Relaxed structures from a DFT study of these cases:
- Mo(CO)6 adsorbed on a full inhibitor layer of (dimethylamino)dimethyl(octyl)silane (bound by SiMe2(nOct)(NMe2) → SiC12H28N* + ½ H2; 2.6 per nm²) on bare Mo(110)
- the reaction [C12H28NSi]* + Mo(CO)6 → [C12H28NSi]Mo(CO)5* + CO at a full inhibitor layer of (dimethylamino)dimethyl(octyl)silane (bound by SiMe2(nOct)(NMe2) → SiC12H28N* + ½ H2; 2.6 per nm²) on bare Mo(110)
- the reaction Mo(CO)6 → Mo(CO)5* + CO* at a full inhibitor layer of (dimethylamino)dimethyl(octyl)silane (bound by SiMe2(nOct)(NMe2) → SiC12H28N* + ½ H2; 2.6 per nm²) on bare Mo(110)
- Mo(CO)6 adsorbed on a full inhibitor layer of (dimethylamino)dimethyl(octyl)silane (bound by SiMe2(nOct)(NMe2) → SiC12H28N* + ½ H2; 2.6 per nm²), less one molecule per cell, on bare Mo(110)
- the reaction [C12H28NSi]* + Mo(CO)6 → [C12H28NSi]Mo(CO)5* + CO at a full inhibitor layer of (dimethylamino)dimethyl(octyl)silane (bound by SiMe2(nOct)(NMe2) → SiC12H28N* + ½ H2; 2.6 per nm²), less one molecule per cell, on bare Mo(110)

They can include metastable forms and reference structures, such as a clean host or a free molecule. Learned potentials proposed many of the starting structures, and made any amorphous part.

A slab (C41H84Mo89N3O5Si3), relaxed in r2SCAN+rVV10 with the first 44 atoms held:
225
Lattice="12.9631 0 0 -6.1003 11.8623 0 0 0 32.5" pbc="T T F"
Mo 6.482 0 6
Mo 9.15 0.539 6
Mo 11.819 1.078 6
Mo 1.525 1.618 6
Mo 4.194 2.157 6
Mo 6.863 2.696 6
Mo 9.532 3.235 6
Mo -0.762 3.774 6
Mo 1.906 4.314 6
Mo 4.575 4.853 6
Mo 7.244 5.392 6
Mo -3.05 5.931 6
Mo -0.381 6.47 6
Mo 2.288 7.01 6
Mo 4.957 7.549 6
Mo 7.625 8.088 6
Mo -2.669 8.627 6
Mo 0 9.166 6
Mo 2.669 9.706 6
Mo 5.338 10.245 6
Mo -4.957 10.784 6
Mo -2.288 11.323 6
Mo 0 0 8.223
Mo 2.669 0.539 8.223
Mo 5.338 1.078 8.223
Mo 8.007 1.618 8.223
Mo 10.676 2.157 8.223
Mo 0.381 2.696 8.223
Mo 3.05 3.235 8.223
Mo 5.719 3.774 8.223
Mo 8.388 4.314 8.223
Mo -1.906 4.853 8.223
Mo 0.763 5.392 8.223
Mo 3.431 5.931 8.223
Mo 6.1 6.47 8.223
Mo 8.769 7.01 8.223
Mo -1.525 7.549 8.223
Mo 1.144 8.088 8.223
Mo 3.813 8.627 8.223
Mo 6.482 9.166 8.223
Mo -3.813 9.706 8.223
Mo -1.144 10.245 8.223
Mo 1.525 10.784 8.223
Mo 4.194 11.323 8.223
Mo 9.52 3.252 10.446
Mo 4.592 4.845 10.443
Mo 7.598 8.101 10.419
Mo -4.934 10.769 10.421
Mo 9.146 0.543 10.454
Mo 11.81 1.061 10.456
Mo 1.519 1.608 10.465
Mo 4.187 2.157 10.456
Mo 6.881 2.703 10.472
Mo -0.747 3.769 10.465
Mo 1.904 4.326 10.472
Mo 7.242 5.403 10.473
Mo 9.902 5.922 10.473
Mo -0.381 6.468 10.498
Mo 2.275 7.001 10.462
Mo 4.95 7.533 10.456
Mo -2.667 8.613 10.472
Mo -0.009 9.171 10.456
Mo 2.675 9.71 10.471
Mo 5.337 10.254 10.455
Mo -2.284 11.33 10.456
Mo 0.38 11.86 10.453
Mo 6.521 9.174 12.536
Mo 12.923 0.048 12.591
Mo 2.68 0.548 12.593
Mo 5.348 1.074 12.588
Mo 8.017 1.596 12.578
Mo 10.66 2.126 12.56
Mo 0.41 2.722 12.625
Mo 3.045 3.219 12.581
Mo 5.706 3.771 12.588
Mo -1.929 4.893 12.608
Mo 3.406 5.948 12.624
Mo 6.103 6.471 12.589
Mo 8.79 6.976 12.597
Mo 3.86 8.655 12.567
Mo -3.821 9.727 12.553
Mo -1.136 10.234 12.598
Mo 1.522 10.762 12.585
Mo 8.329 4.259 12.749
Mo 0.784 5.384 12.736
Mo -1.544 7.6 12.659
Mo 1.149 8.046 12.655
Mo 4.178 11.24 12.733
C -0.73 1.478 14.307
C -2.829 6.496 14.382
H 11.234 2.008 14.496
C 1.88 6.42 14.508
H -2.206 5.56 14.587
H 3.032 6.447 14.561
H 1.649 7.543 14.626
H -0.019 2.191 14.784
H -2.206 7.292 14.855
H 6.378 6.912 15.039
H 1.985 0.27 15.071
H 1.754 3.469 15.123
H 5.358 9.192 15.123
H 7.372 10.106 15.085
N 4.357 11.076 15.092
N 8.307 4.377 15.157
H 6.198 4.604 15.178
H 3.582 9.118 15.171
H -1.52 11.454 15.197
H 9.003 0.729 15.366
H 9.102 2.462 15.439
H -3.285 9.757 15.391
H 2.269 10.955 15.367
H 6.777 2.953 15.469
C 4.467 9.669 15.529
Si 11.957 0.137 15.582
H 10.298 3.744 15.552
H 3.897 4.449 15.551
Si 8.735 6.08 15.59
C 6.971 4.01 15.676
C 3.105 11.581 15.703
C 9.273 3.47 15.809
C 7.163 7.083 15.786
H 7.405 8.145 15.755
C 7.302 10.85 15.891
C -4.3 11.544 15.991
C 1.64 3.364 16.217
H -0.661 6.962 16.237
C -3.193 10.519 16.186
C -1.766 11.044 16.192
H -0.717 5.205 16.252
H -1.083 10.194 16.337
Si 1.588 6.072 16.362
H 6.562 0.781 16.507
H 2.113 2.428 16.513
H 0.577 3.312 16.454
C 3.719 4.438 16.637
H 4.484 9.593 16.626
C -0.229 6.072 16.7
H 1.802 0.394 16.819
H 6.907 4.174 16.763
H 6.738 6.861 16.774
H 7.108 10.303 16.826
H 3.145 11.551 16.796
H 9.156 3.486 16.898
N 2.265 4.49 16.933
H 3.41 7.661 16.947
H 4.111 1.173 16.986
H 4.144 3.515 17.04
H 1.673 9.331 16.977
H 4.232 5.288 17.09
H -2.549 7.954 17.137
H -3.388 10.002 17.128
C 11.613 0.933 17.236
H 10.863 1.725 17.217
C 4.613 0.234 17.255
C 9.399 6.07 17.364
C 2.47 7.361 17.421
C 6.097 0.495 17.462
H -2.676 5.444 17.461
H -0.419 1.369 17.61
H -0.458 6.102 17.766
C -3.248 7.486 17.842
H -4.156 8.1 17.803
C 1.62 8.593 17.787
H 0.481 11.417 17.76
H 0.563 8.311 17.852
H 11.301 0.19 17.974
H 8.481 1.766 18.043
H 8.635 5.62 18.014
H 6.044 2.535 18.146
H -1.925 11.78 18.208
H 2.761 6.844 18.343
C 6.375 1.559 18.518
H 3.449 10.702 18.535
H -1.572 9.39 18.748
C 7.842 1.624 18.918
H 4.145 9.142 18.945
O -1.288 3.645 19.049
C -0.143 3.729 19.083
C 1.987 9.241 19.124
C 2.103 1.969 19.156
C -2.649 7.604 19.24
C 3.37 9.863 19.235
O 2.089 0.83 19.312
Mo 1.863 3.992 19.323
H -1.77 6.953 19.325
H 8.153 0.69 19.396
H 5.763 1.356 19.404
H 1.244 10.015 19.351
C -2.247 9.043 19.544
H -3.132 9.691 19.487
H 8.044 2.438 19.618
C 3.85 4.394 19.663
O 4.943 4.634 19.907
H 1.879 8.495 19.914
H -3.367 7.242 19.986
H 10.785 0.31 20.105
C 1.272 5.763 20.1
H -0.517 11.008 20.22
H 5.742 10.783 20.285
C 3.654 10.372 20.646
O 0.828 6.606 20.744
C 4.868 11.285 20.724
H -0.681 8.598 20.945
C -1.556 9.252 20.884
H 2.775 10.917 21.014
C -1.116 10.697 21.086
H -1.994 11.356 21.093
C 1.725 3.499 21.216
H 3.78 9.518 21.321
H -0.735 1.753 21.564
H 0.407 0.42 21.73
H 6.933 0.768 21.651
H -2.223 8.95 21.7
C 5.207 11.742 22.136
C 12.467 0.865 22.156
O 1.686 3.23 22.335
H 0.558 10.235 22.345
C -0.299 10.918 22.352
C 6.289 0.492 22.491
H 5.449 1.192 22.505
H 10.42 0.341 22.583
H 5.444 10.87 22.755
H -0.257 1.2 23.166
H -0.9 10.643 23.225
H 6.86 0.639 23.409
